PBEsol predicts that Mo substituting for Ta in TaNbN (space group P3m1) (1 in 9) has a lattice constant a of 3.100 Å, a lattice constant c of 4.783 Å, a mean distance from the doped site to its 3 nearest neighbours of 2.147 Å and a change in volume per atom of -0.432 %.

PBE gives F substituting for O (site 1 of 4) in WTiRu2O8 (space group Cmm2) (6.25% F) a lattice constant a of 6.682 Å, a lattice constant b of 6.859 Å, a lattice constant c of 5.774 Å, a mean distance from the doped site to its 3 nearest neighbours of 2.185 Å and a change in volume per atom of 1.370 %.

PBE+D3(BJ) gives the Sb_S defect (site 4 of 4) in WMoS₂Te₂ (space group Pm) (doped with 25% antimony) a lattice constant a of 6.265 Å, a lattice constant b of 3.267 Å, a mean distance from the doped site to its 3 nearest neighbours of 2.729 Å and a change in volume per atom of 1.210 %.

PBE predicts that a sheet of HfSnS2Se2 has a lattice constant a of 3.727 Å, a lattice constant b of 6.581 Å, a mean distance to the nearest neighbour of 2.607 Å, a height between the outermost atoms of 3.219 Å and a mean distance from Hf to its 6 nearest neighbours of 2.639 Å.